DFT results

Crystal  System  Theory  Remark  Result
nitrogen interstitial close to the amorphous SiO2/amorphous InGaZnO4 interface  1.8 Å into the amorphous InGaZnO4 from interface 2, bonded to 1 Ga + 2 O at charge +3, bonded to 1 In + 1 O + 1 Si + 1 Zn at charge -1  HISS  one site in one model; the same calculation in HSE06 missed its lab check  transition level above valence band of amorphous InGaZnO4 (+1/0) 2.38 eV
an O vacancy near the interface of amorphous Al2O3 on amorphous InGaZnO4  0.4 Å into the amorphous Al2O3 from interface 2  HSE  one site in one model; a metastable level; includes a wider rearrangement of the stack; this method missed its lab check  transition level above valence band of amorphous InGaZnO4 (+1/0) 2.18 eV
oxygen interstitial close to the amorphous HfO2/amorphous InGaZnO4 interface  0.8 Å into the amorphous HfO2 from interface 2, bonded to 1 Hf + 1 In + 1 O at charge 0, bonded to 3 Hf + 1 In at charge -2  HISS  one site in one model; a metastable level in HSE06; not converged with the cell's size; the same calculation in HSE06 missed its lab check  transition level above valence band of amorphous InGaZnO4 (-1/-2) 2.44 eV